Calculated properties

Q: What does GGA-PBE give for LiSbS2 (Pmmm) (at 4 GPa)?
A: The electronic density of states near the Fermi level (within about 0.2 eV) is 0.345 states/eV per atom and the mean carrier speed at the Fermi energy is 5.293 10⁵ m/s.

Q: What does PET-OMAD-S (machine-learned potential) give for BeCd3S2Se2 (P3m1) (+1% biaxial strain in the (11-20) plane, other dimensions held)?
A: The energy difference ΔE with respect to the unstrained lattice is 2.027 meV per atom and the average in-plane stress (σxx + σyy)/2 (tensile > 0) is 1.359 GPa.

Q: What does SevenNet-0 (machine-learned potential) give for LaRu3Si2 (P6/mmm) (started as P6/mmm)?
A: The E_f is -0.68 eV per atom.

Task: estimate the PET-OMat-S (machine-learned potential) result for K3VBi2O9 (P4/mmm) (remark: without LO-TO splitting).
Answer: highest phonon wavenumber at q = 0 (without LO–TO splitting) 619 cm⁻¹

Q: What does EAM (force field) give for WTa (Cmmm)?
A: The incompressibility is 248 GPa.

Q: What does PET-OMat-S (machine-learned potential) give for Mn2FePdNi12 (Pmmm) (remark: without LO-TO splitting)?
A: The highest phonon wavenumber at q = 0 (without LO–TO splitting) is 281 cm⁻¹.

Q: What does GGA-PBE give for TaNbN2 (P3m1)?
A: The lattice parameter a is 3.170 Å, the cell length c is 6.062 Å, the crystal density is 9.503 g/cm3 and the mean distance to the closest neighbouring atom is 1.983 Å.

Q: What does r²SCAN+rVV10 give for Sc2Sb2Se3Te3 (Cm) (remark: doubtful: it includes the strain energy of another functional's geometry)?
A: The E_f is -0.88 eV per atom.